Calculated properties

* CsVHP3O10 (space group No. 15): r2SCAN+U shifted to the HSE06 gap threshold energy for direct absorption of 1 per micrometer 5.14 eV, computed onset–gap separation (E_onset − E_gap) 1.68 eV, threshold energy for direct absorption of 10 per micrometer 5.31 eV, direct absorption coefficient at 589 nm 0.00 per μm, ideal solar cell efficiency for a 0.5 μm thick absorber with direct absorption only 0.0 %
* double perovskite Cs2LiLuCl6: r2SCAN+rVV10 conduction-band density-of-states effective mass 3.0 m_0, effective density of states in the conduction band at room temperature 1.3e+20 cm⁻³, E_CB2 − E_CB1 0.00 eV, hole effective mass 2.1 m_0, hole density-of-states effective mass 8.1 m_0, valence-band effective DOS at room temperature 5.7e+20 cm⁻³